{"compound": "periclase (MgO)", "system": "substitutional Cu impurity at the Mg site (Cu_Mg), defects of charge -1 at 1 × 10²⁰ cm⁻³, no scattering by free electrons or holes", "method": "HSE06 (partly with r2SCAN force constants) + T-matrix and Boltzmann transport", "remark": "the same calculation in r2SCAN missed its lab check on dopants that give free carriers; the defect's scattering is probably a little low", "reduction of the lattice thermal conductivity at 300 K [%]": 19, "added thermal resistivity at 300 K [m K/kW]": 4.2}
{"compound": "wurtzite AlN", "space_group": "P6₃mc", "system": "substitutional H impurity at the N site (H_N), charge state -1, 1 unpaired electron, off-center H, resembling a vacancy-interstitial pair, phonon-carrier scattering neglected, defect concentration 1×10²⁰ cm⁻³, directionally averaged", "method": "PBEsol (partly with r2SCAN force constants) + T-matrix and Boltzmann transport", "remark": "the same calculation in r2SCAN missed its lab check on dopants that give free carriers; the defect's scattering is probably a little low; leaves out scattering by the defect's spin or reorientation; the change in the bonds probably reaches beyond the atoms calculated; from a small supercell, whose images affect the defect strongly", "reduction of the lattice thermal conductivity at 300 K [%]": 67, "added thermal resistivity at 300 K [m K/kW]": 6.5}
{"compound": "diamond cubic Si", "system": "Se at a substitutional site (Se_Si), q = +1, 1 unpaired spin, defect density 1e20 cm⁻³, without phonon-carrier scattering", "method": "PBEsol (partly with r2SCAN force constants) + T-matrix and Boltzmann transport", "remark": "the same calculation in r2SCAN missed its lab check on dopants that give free carriers; leaves out scattering by the defect's spin or reorientation; from a small supercell, whose images affect the defect strongly", "reduction of the lattice thermal conductivity at 300 K [%]": 50, "added thermal resistivity at 300 K [m K/kW]": 7.6}
{"compound": "cubic diamond (C)", "system": "As in an interstitial position (Asᵢ), 1 × 10^20 defects per cm^3, each with charge +1 and 2 unpaired electrons, no phonon scattering by free carriers", "method": "r2SCAN + T-matrix and Boltzmann transport", "remark": "this method missed its lab check on dopants that give free carriers; leaves out scattering by the defect's spin or reorientation", "reduction of the lattice thermal conductivity at 300 K [%]": 84, "added thermal resistivity at 300 K [m K/kW]": 2.2}
{"compound": "3C-SiC", "space_group": "F-43m", "system": "Ag on Si's site, neutral, 3 unpaired electrons, 1e20 defects/cm³", "method": "r2SCAN + T-matrix and Boltzmann transport", "remark": "this method missed its lab check; leaves out scattering by the defect's spin or reorientation; may not be converged in the phonon mesh", "reduction of the lattice thermal conductivity at 300 K [%]": 60, "added thermal resistivity at 300 K [m K/kW]": 2.9}
{"compound": "ZnInGaO4", "space_group": "R3m", "system": "Cr on Ga's site, ordered model, charge +1, 2 unpaired electrons, no free-carrier scattering, 1e20 defects/cm³, averaged over directions", "method": "HSE06 (partly with r2SCAN force constants) + T-matrix and Boltzmann transport", "remark": "the same calculation in r2SCAN missed its lab check on dopants that give free carriers; the defect's scattering is probably a little low; leaves out scattering by the defect's spin or reorientation; the real, disordered material conducts heat much less well; probably a little high, from the phonon mesh", "reduction of the lattice thermal conductivity at 300 K [%]": 4.1, "added thermal resistivity at 300 K [m K/kW]": 1.7}
{"compound": "β-Si₃N₄", "system": "substitutional Sn impurity at the Si site (Sn_Si), charge state -2, off-site Sn (interstitial–vacancy-like), free-carrier scattering neglected, defect concentration 1×10²⁰ cm⁻³, directionally averaged", "method": "PBEsol (partly with r2SCAN force constants) + T-matrix and Boltzmann transport", "remark": "the same calculation in r2SCAN missed its lab check on dopants that give free carriers; the defect's scattering is probably a little low; this method makes the pure crystal's conductivity far too high; a defect's relative effect may be much too large", "reduction of the lattice thermal conductivity at 300 K [%]": 67}
{"compound": "cubic AlP", "system": "substitutional H impurity at the P site (H_P), off-centre H configuration, q = +2, n_def = 1 × 10^20 cm^-3, phonon–electron scattering omitted", "method": "HSE06 (partly with r2SCAN force constants) + T-matrix and Boltzmann transport", "remark": "the same calculation in r2SCAN missed its lab check on dopants that give free carriers; the defect's scattering is probably a little low", "reduction of the lattice thermal conductivity at 300 K [%]": 62, "added thermal resistivity at 300 K [m K/kW]": 16}
{"compound": "β-Ga₂O₃", "space_group": "C2/m", "system": "substitutional C impurity at the O site (C_O), 3-coordinated O site next to two Ga_tet, uncharged, C off-site in the optimized geometry, [defect] = 1x10^20 cm^-3, orientational average", "method": "PBEsol (partly with r2SCAN force constants) + T-matrix and Boltzmann transport", "remark": "the same calculation in r2SCAN missed its lab check; probably a little high, from the phonon mesh", "reduction of the lattice thermal conductivity at 300 K [%]": 11, "added thermal resistivity at 300 K [m K/kW]": 7.6}
{"compound": "alpha-Al2O3", "space_group": "R-3c", "system": "W on Al's site, neutral, 3 unpaired electrons, 1e20 defects/cm³, averaged over directions", "method": "HSE06 (partly with r2SCAN force constants) + T-matrix and Boltzmann transport", "remark": "the same calculation in r2SCAN missed its lab check; leaves out scattering by the defect's spin or reorientation; may not be converged in the phonon mesh", "reduction of the lattice thermal conductivity at 300 K [%]": 34, "added thermal resistivity at 300 K [m K/kW]": 14}
{"compound": "zinc-blende AlAs", "system": "substitutional Sb impurity at the Al site (Sb_Al), electrically neutral, 1x10^20 defects/cc", "method": "r2SCAN + T-matrix and Boltzmann transport", "remark": "this method missed its lab check", "reduction of the lattice thermal conductivity at 300 K [%]": 77, "added thermal resistivity at 300 K [m K/kW]": 33}
{"compound": "zinc-blende GaAs", "system": "substitutional Sn impurity at the Ga site (Sn_Ga), defects of charge +1 at 1 × 10²⁰ cm⁻³, no scattering by free electrons or holes", "method": "HSE06 (partly with r2SCAN force constants) + T-matrix and Boltzmann transport", "remark": "the same calculation in r2SCAN missed its lab check on dopants that give free carriers; the defect's scattering is probably a little low", "reduction of the lattice thermal conductivity at 300 K [%]": 19, "added thermal resistivity at 300 K [m K/kW]": 5.2}
{"compound": "monoclinic HfO₂", "space_group": "P2₁/c", "system": "substitutional Ti impurity at the Hf site (Ti_Hf), isotropic average, with 1e20 neutral defects per cm³", "method": "PBEsol (partly with r2SCAN force constants) + T-matrix and Boltzmann transport", "remark": "the same calculation in r2SCAN missed its lab check; the host's anharmonic force constants fit less well than usual", "reduction of the lattice thermal conductivity at 300 K [%]": 6.7, "added thermal resistivity at 300 K [m K/kW]": 5.5}
{"compound": "rutile SnO₂", "space_group": "P4₂/mnm", "system": "substitutional Pt impurity at the Sn site (Pt_Sn), isotropic average, with 1e20 neutral defects per cm³", "method": "HSE06 (partly with r2SCAN force constants) + T-matrix and Boltzmann transport", "remark": "the same calculation in r2SCAN missed its lab check", "reduction of the lattice thermal conductivity at 300 K [%]": 11, "added thermal resistivity at 300 K [m K/kW]": 2.5}
{"compound": "zinc-blende BP", "space_group": "F4̄3m", "system": "substitutional O impurity at the P site (O_P), 1 × 10²⁰ cm⁻³ neutral defects, each with 1 unpaired spin", "method": "PBEsol (partly with r2SCAN force constants) + T-matrix and Boltzmann transport", "remark": "the same calculation in r2SCAN missed its lab check; leaves out scattering by the defect's spin or reorientation; from a small supercell, whose images affect the defect strongly", "reduction of the lattice thermal conductivity at 300 K [%]": 52, "added thermal resistivity at 300 K [m K/kW]": 2.2}
{"compound": "diamond-cubic Ge", "space_group": "Fd3̄m", "system": "Si at a substitutional site (Si_Ge), electrically neutral, 1x10^20 defects/cc", "method": "PBEsol (partly with r2SCAN force constants) + T-matrix and Boltzmann transport", "remark": "the same calculation in r2SCAN missed its lab check; the host's gap nearly or wholly closes in this functional", "reduction of the lattice thermal conductivity at 300 K [%]": 9.7, "added thermal resistivity at 300 K [m K/kW]": 2.2}
{"compound": "cubic AlSb", "system": "H in an interstitial position (Hᵢ), defects of charge -1 at 1 × 10²⁰ cm⁻³, no scattering by free electrons or holes", "method": "r2SCAN + T-matrix and Boltzmann transport", "remark": "this method missed its lab check on dopants that give free carriers; the defect's scattering is probably a little low", "reduction of the lattice thermal conductivity at 300 K [%]": 56, "added thermal resistivity at 300 K [m K/kW]": 21}
{"compound": "hexagonal GaN", "system": "substitutional Bi impurity at the Ga site (Bi_Ga), isotropic average, with 1e20 neutral defects per cm³", "method": "r2SCAN + T-matrix and Boltzmann transport", "remark": "this method missed its lab check", "reduction of the lattice thermal conductivity at 300 K [%]": 67, "added thermal resistivity at 300 K [m K/kW]": 8.4}
{"compound": "zinc-blende InP", "space_group": "F4̄3m", "system": "substitutional Ca impurity at the In site (Ca_In), defects of charge -1 at 1 × 10²⁰ cm⁻³, no scattering by free electrons or holes", "method": "HSE06 (partly with r2SCAN force constants) + T-matrix and Boltzmann transport", "remark": "the same calculation in r2SCAN missed its lab check on dopants that give free carriers; the defect's scattering is probably a little low", "reduction of the lattice thermal conductivity at 300 K [%]": 65, "added thermal resistivity at 300 K [m K/kW]": 26}
{"compound": "zinc-blende GeSi", "space_group": "F4̄3m", "system": "H in an interstitial position (Hᵢ), ordered model, q = -1, n_def = 1×10²⁰ cm⁻³, without phonon-carrier scattering", "method": "r2SCAN + T-matrix and Boltzmann transport", "remark": "this method missed its lab check on dopants that give free carriers; the real, disordered material conducts heat much less well", "reduction of the lattice thermal conductivity at 300 K [%]": 36, "added thermal resistivity at 300 K [m K/kW]": 4.4}
{"compound": "c-BN", "system": "substitutional Na impurity at the B site (Na_B), 1 × 10^20 defects per cm^3, each with charge +1 and 3 unpaired electrons, no phonon scattering by free carriers", "method": "HSE06 (partly with r2SCAN force constants) + T-matrix and Boltzmann transport", "remark": "the same calculation in r2SCAN missed its lab check on dopants that give free carriers; the defect's scattering is probably a little low; leaves out scattering by the defect's spin or reorientation; from a small supercell, whose images affect the defect strongly", "reduction of the lattice thermal conductivity at 300 K [%]": 60, "added thermal resistivity at 300 K [m K/kW]": 1.7}